{"formula": "InGaZnO4 (amorphous, low density, 5.53 g/cm³)", "case": "Ga atom (neighbours O at 1.84, 1.86, 1.86 and 1.87 Å; nearest metal In at 3.01 Å; 2.39 Å from the defect) at interstitial H (charge +1; as a hydroxyl; nearest metals Ga at 2.4 Å, Ga at 2.5 Å, In at 2.7 Å, Ga at 2.8 Å and In at 3.5 Å)", "xc": "LAK ΔSCF on r2SCAN geometries", "remark": "not checked against measurements; a learned potential made the glass; without the cell's charged background, about 0.2 eV higher per unit of positive charge", "core-electron binding energy shift ΔCEBE of Ga 2p from the Ga mean in the defect-free film [eV]": 0.41}